First-principles data

crystal & case & theory & remark & transition-state energy (relative to the separated reactants) [eV] & shift of the transition-state energy by the inhibitor (inhibited less uninhibited surface, each at its best site) [eV] \\
\hline
bare copper(111) & reaction AlEt3 → AlEt2* + Et* (AlEt3 = triethylaluminium) at a full inhibitor layer of butanethiol (bound by BuSH → C4H9S* + ½ H2; 6.1 per nm²), 1.48 nm² cell & optB88-vdW//r2SCAN+rVV10 & not checked against measurements; a higher saddle may lie on the way; a surface atom is drawn up, over an unknown barrier; an inhibitor lifts off the surface, over an unknown barrier; includes a rearrangement of the surface; the inhibitors move aside, over an unknown barrier; the top may be a constrained point on the way into the layer & 1.46 & 2.38 \\